formula  symmetry  method  Rb 4p orbital occupancy per atom  occupied Rb 4p band centre relative to the VBM [eV]  P 3p orbital occupancy per atom  S 3p orbital occupancy per atom  occupied S 3p band centre relative to the VBM [eV]
RbSrPS4  P21/m  r²SCAN+rVV10  6.0  -10.02  2.8  4.9  -1.90